Computed values

Within HSE06, CsBaIrH6 in F-43m, cubic is found to have a calculated band gap of 4.13 eV.
LuCuGe in P63mc was studied in HISS+SOC, where its calculated band gap equals 0.00 eV.